DFT results

LaPtCuIn5 (Imm2) by r2SCAN → quadrupole coupling size (Cu) 8.67 MHz, highest NQR line (Cu) 4.58 MHz
Gd$_3$VO$_7$ (C222$_1$) by r²SCAN shifted to the HSE06 gap → onset of direct absorption at 1 per μm 3.07 eV, computed onset above band gap 0.19 eV, onset of direct absorption at 10 per μm 3.35 eV, direct absorption at 589 nm 0.00 per μm, efficiency of an ideal solar cell 0.5 μm thick by direct absorption 3.9 %